Formula	Symmetry	System	Theory	Result
Sc2Te1.5Se1.5	Fddd	configurationally random alloy	HSE	computed band gap with spin-orbit coupling 0.62 eV; computed least direct gap 0.87 eV; computed gap bowing 0.54 eV
InP0.378Sb0.622	F-43m	configurationally random alloy	HSE	computed band gap with spin-orbit coupling 0.34 eV; computed gap bowing 1.13 eV
Ag0.75Cu0.25InSe2	I-42d	configurationally random alloy	HSE	computed band gap with spin-orbit coupling 0.82 eV; computed gap bowing 0.15 eV
hafnium silicon selenide	P4/nmm	-	r2SCAN+rVV10	computed band gap with spin-orbit coupling 0.00 eV
Ga1.75Sc0.25O3	C2/m	configurationally random alloy	HSE	computed band gap with spin-orbit coupling 4.36 eV; computed least direct gap 4.45 eV